Calculated properties

Nb10O23 (C2/m), (001) surface
functional: r²SCAN
specific surface energy: 0.57 J/m2

CsSiF5 (R3m), (10-17) surface
functional: r2SCAN+rVV10
specific surface energy: 0.14 J/m2

ZnZrSn5O13 (C2/m), (001) surface
functional: r²SCAN
specific surface energy: 1.23 J/m2

GeS2-II, (110) face
functional: r2SCAN+rVV10
specific surface energy: 0.60 J/m2

Li2BeSiSe4 (Pc), (011) surface
functional: r²SCAN
specific surface energy: 0.35 J/m2

Mg5Bi2Te2 (P42/nmc), (001) surface
functional: r2SCAN+rVV10
specific surface energy: 0.48 J/m2

Ni7Si (P4/mmm), (112) face
functional: r²SCAN
specific surface energy: 2.33 J/m2

ordered Sc2In0.5Ga0.5 (P-6m2), (11-24) face
functional: r²SCAN
specific surface energy: 1.31 J/m2

Cs2Rb2NaSnWO3F9 (R3m), (10-11) surface
functional: r²SCAN
specific surface energy: 0.32 J/m2

CN4Zr5 (C2/m), (31-2) face
functional: r²SCAN
specific surface energy: 1.63 J/m2

Fe2Ru8Si3Sn2Ti5 (R-3m), (10-14) face
functional: r2SCAN+rVV10
specific surface energy: 3.02 J/m2

Sc2W5B7 (Cmcm), (131) surface
functional: r²SCAN
specific surface energy: 2.92 J/m2

HfNZr3 (Pmn2_1), (010) face
functional: r²SCAN
specific surface energy: 1.78 J/m2

pyrochlore O7Pt2Y2, (111) face
functional: r²SCAN
remark: may be polar
specific surface energy: 1.72 J/m2

Be2SnSiN4 (Pc), (230) surface
functional: r²SCAN
remark: may be polar
specific surface energy: 2.00 J/m2

Ag3F4 (R-3m), (11-23) face
functional: r2SCAN+rVV10
remark: perhaps lowered by a distortion
specific surface energy: 0.56 J/m2